Simulation summary

According to RPBE, interstitial C at the asymmetric 61.9° grain boundary (1 -5 5)/(-7 -1 1) (Σ17) in fluorite CoSi2 (site ranked 1 of 107 from the most stable by a learned potential, 0.99 solute atoms per nm²) (remark: not checked against measurements; may depend on the cell's size) has a segregation energy E_seg referenced to the lowest-energy site in bulk CoSi₂ (negative = favorable) of -0.93 eV.